Calculated properties

| Formula | Space group | System | Method | Remark | Result |
|---|---|---|---|---|---|
| W3MoGe4Si4 | P4mm | neutral Ge vacancy (V_Ge) (next to 1 Mo, 5 Si and 4 W), 48 atoms/cell | DFT-PBEsol | - | density of states within about 0.4 eV of the Fermi energy 0.270 states/eV per atom |
| W2TiMoS8 | P3m1 | neutral H interstitial, 48-atom cell, from the pure elements | rVV10 | - | formation energy 0.11 eV |
| ordered Sc0.2In0.8N | I4/m | - | MACE-MPA-0 (machine-learned potential) | - | Voigt–Reuss–Hill shear modulus 92.49 GPa; VRH-averaged elastic modulus E 235.5 GPa; second-order elastic constant C11 280.8 GPa; second-order elastic constant C12 113.7 GPa; second-order elastic constant C13 124.6 GPa; second-order elastic constant C33 269.3 GPa |
| Mo4S5Se2Te | - | neutral Te-on-Se antisite (site 2 of 2) in a sheet, 36-atom cell | HISS | doubtful | EA 3.68 eV |
| ScInAl2N4(010) surface | C2/m | 7.6 Å slab | HISS | - | theoretical smallest direct gap 1.258 eV |
| WMo2AlN4 | P3m1 | neutral H interstitial defect (H_i), 32 atoms/cell | r2SCAN+SOC | - | density of states within about 0.4 eV of the Fermi energy 0.472 states/eV per atom |
| Fe2Co2Ge(0001) surface | R-3m | 12.4 Å slab | v2-sregTM | - | work function Φ 4.20 eV |
| Mn3FeBC3 | Pm | - | r2SCAN+rVV10 | doubtful: the cell and its end members may not have kept one structure | ΔE_mix vs. Pm Mn3FeB4 and Pm Mn3FeC4 -49.93 meV atom⁻¹ |
| Sc2ZrGa2 | P4/mbm | (100) surface, 11.4 Å film | DFT (LDA) | doubtful: it includes the strain energy of another functional's geometry | γ_surf 1.87 J/m2 |
| CaAu2In2(100) surface | I4/mmm | 6.5 Å slab | DFT-r2SCAN | - | γ_surf 0.74 J/m2 |
| fluorite-type NiSi2 | - | Si-site Ag (Ag_Si), sublattice concentration 1/16 | PBEsol+DMFT | - | max. long-lived d moment (PM state) 0.030 Bohr magnetons; maximum instantaneous local moment of a d shell 0.983 Bohr magnetons |
| 4H-ZnS | - | Zn-site Zr (Zr_Zn) (site 2 of 2), sublattice concentration 1/16 | TM | doubtful: it includes the strain energy of another functional's geometry | substitutional energy 1.19 eV |
| SrScHfPt2 | I-4m2 | (100) surface, 9.1 Å film | r2SCAN+SOC | - | work function Φ 3.43 eV |
| Ba3CaMg(001) surface | Cmcm | 9.3 Å slab | DFT-r2SCAN | - | work function Φ 2.49 eV |
| ScPdIn2(001) surface | Cmcm | 3.6 Å slab | DFT-r2SCAN | - | density of states within about 0.2 eV of the Fermi energy 1.320 states/eV per atom |
| InAlPSb(11-20) surface | R3m | 6.3 Å slab | DFT (LDA) | doubtful: it includes the strain energy of another functional's geometry | γ_surf 0.56 J/m2 |